First-principles data

crystal & space group & case & method & N(E) within ~0.4 eV of E_F [states/eV per atom] \\
\hline
Ba1 Si6 & Cmcm & neutral B interstitial (B_i), 28-atom cell & r²SCAN+SOC & 0.304 \\
P2 Sb2 Ti3 Zr1 & P3m1 & neutral P vacancy defect (Vac_P) (next to 6 Ti), 32-atom cell & r2SCAN meta-GGA & 0.546 \\
Al1 Cu2 Ga2 Sc1 & Cccm & - & optB86b-vdW & 0.310 \\
BaLaRu2Ge2 & P4mm & Ag substituting for Ru, 1 in 8 & HSE06 hybrid DFT & 0.533 \\
Cu1 In2 Pd9 & P4/mmm & neutral Cu on the Pd site (Cu_Pd) (site 2 of 4), 24-atom cell & r2SCAN meta-GGA & 0.718 \\
Pt5 S2 Se3 Te5 & P3m1 & Te-site Sb (Sb_Te) (site 4 of 5), 1 in 15 & HSE06+D3(BJ) & 0.207 \\
Ag2 Cu1 Mg4 & R-3m & neutral Ag vacancy defect (Vac_Ag), 28-atom cell & AM05 & 0.341 \\
Cu3 Sn1 & I4/mmm & neutral C interstitial (C_i), 32-atom cell & r²SCAN+D3(BJ)-ATM & 0.289 \\